DFT results

The (100) facet of PbCdTe2 (No. 31) (slab thickness = 9.1 Å) was studied in LDA, where its electron affinity equals 4.46 eV.